Simulation summary

- potassium hexachlorotechnetate(IV) (K2TcCl6), (111) slab, ca. 11 Å thick, outermost potassium exchanged for rubidium: LDA calculated bandgap 0.00 eV
- cubic Sc3Sn(111) surface (#221), slab thickness = 10.3 Å: rev-vdW-DF2 (remark: doubtful: it includes the strain energy of another functional's geometry) surface energy 1.24 J m⁻²
- monoclinic manganese gallium oxide (MnGa2O4) (#12), (010) facet, slab thickness = 4.5 Å: PBEsol (remark: not the ground state) highest spin magnetic moment among all atomic sites 4.093 Bohr magnetons
- orthorhombic Hf4PdRh(010) surface (#65), slab thickness = 10.5 Å: HSE06 calculated bandgap 0.00 eV
- orthorhombic Al2As3B(010) surface (#44), slab thickness = 11.4 Å: r2SCAN calculated minimum direct energy gap 1.173 eV
- hexagonal AsSc2 (#189): MS-PBEl N(E) within ~0.2 eV of E_F 1.114 states/eV per atom
- monoclinic S4SiSn2 (#8): TASK (remark: doubtful: the cells may differ in a second way, such as a distortion that only some of them made, so their differences needn't come from the stated change) average electron effective mass 1.03 m_0
- monoclinic Br4ORbV (#5), neutral hydrogen interstitial, 28 atoms/cell: r2SCAN+D3(BJ) (remark: doubtful: differences from other cells or methods may come from unequal k-meshes, smearings or other settings) highest spin magnetic moment among all atomic sites 0.834 Bohr magnetons
- tetragonal Sc4Y(110) surface (#139), slab thickness = 7.0 Å: r2SCAN+SOC N(E) within ~0.2 eV of E_F 2.346 states/eV per atom
- Mg2CdZn2Te5 (I-4m2): AM05 direction-averaged hole mass m_h (harmonic mean) 0.301 m_0
- hexagonal AgInTi(11-20) surface (#194), slab thickness = 4.6 Å: r2SCAN+D3(BJ) surface energy 1.29 J m⁻²
- double perovskite Ba2O6SbY: LDA calculated widest band gap in the vicinity of the Fermi level 3.723 eV, calculated energy of the lowest unoccupied state relative to the highest occupied state 3.723 eV